Chevrel-phase Mo6InSe8 (R-3), -1% biaxial strain in the (0001) plane; PET-OMat-S (machine-learned potential); V/N: 21.1 A^3/atom
Na4AuCuP2 (C2/m); SevenNet-0 (machine-learned potential); bulk modulus B: 37 GPa
tetragonal PbZrO3 (I4/m, No. 87), on the lattice of PbTiO3; mBJ; direction-averaged hole mass mh (harmonic mean): 1.113 m₀
hcp Fe (P6_3/mmc, No. 194); PET-OMat-S (machine-learned potential); lowest q = 0 optical phonon frequency ν_opt (minus sign if imaginary): 257.4 cm-1
vacancy-ordered double perovskite Cs2TeCl6 (Fm-3m, No. 225); PBEsol; mass per unit volume: 3.574 g cm⁻³; mean nearest-neighbour (NN) spacing: 2.793 Å; cell parameter a: 10.40 Å; average Te-site bond length (6 nearest neighbors): 2.540 Å; vs experiment: density 3.501 g/cm³ (K2PtCl6 type, 298 K, pycnometry in toluene), a = 10.47 Å (K2PtCl6 type (J1_1))
hexagonal Cr3Co3Ir2 (P-6m2, No. 187); SevenNet-l3i5 (machine-learned potential); lowest q = 0 optical phonon frequency ν_opt (minus sign if imaginary): 57.41 cm-1
orthorhombic CuSn2 (Cmmm, No. 65); LDA; V/N: 21.2 A^3/atom
orthorhombic LiCuI2 (Pmn2_1, No. 31); PBEsol; static dielectric constant κ: 6.0
Cd3In2GeO8 (Cm), -1.5% biaxial strain in the (001) plane; PBEsol; maximum first-shell bond length around oxygen: 2.281 Å; out-of-plane strain normal to (001): 2.389 %
Au2TaNbS6 (Pmc21); LDA (remark: doubtful: it includes the strain energy of another functional's geometry); formation enthalpy: -0.66 eV/atom
trigonal Na3TaNb2O9 (P-3m1, No. 164), at 15 GPa; PBE; volume change: -6.697 %
orthorhombic BaPbSn2O6 (Amm2, No. 38); r2SCAN; V/N: 14.0 A^3/atom
cubic Mg3As2 (Pn-3m, No. 224); HSE06@PBE; computed Eg: 1.43 eV; vs experiment: Mg3As2 (cubic, Ia-3): band gap 2.6 eV
orthorhombic Ag3TaSe2Te2 (Cmm2, No. 35); PBEsol; lowest q = 0 optical phonon frequency ν_opt (minus sign if imaginary): 38.25 cm-1
monoclinic Au3In2Ag (C2/m, No. 12); PBEsol; V/N: 19.0 A^3/atom
tetragonal InAlP2 (P-4m2, No. 115); WC; computed Eg: 1.31 eV; vs experiment: Al0.5In0.5P (alloy, F-43m): smallest direct gap 2.61 eV (film, 6e+17 carriers per cm³, p-type cladding layer in laser structure, photoreflectance)